Calculated properties

PBEsol + a wind-force scattering model run on NiAl3 (Pnma), single Ni self-diffusion hop by the vacancy mechanism, jump vector (0.5, 0, -0.39) in fractional coordinates, jump length 3.77 Å (remark: the same calculation in r2SCAN missed its lab check; its sign is often wrong in transition metals; the jump passes through an intermediate minimum) finished: electron-wind coefficient K = Z*_wind ρ for current along the jump (negative for a push along the electron flow) = -251 uOhm cm
ωB97M-V//ωB97X-D3(BJ) run on gaseous BF2(NH2), name: aminodifluoroborane finished: nitrogen 2p content of the orbital vacated by vertical electron removal = 85 %, fluorine 2p content of the orbital vacated by vertical electron removal = 9 %, boron 2p content of the orbital vacated by vertical electron removal = 5 %, rms radius of the hole orbital for vertical ionization = 1.2 Å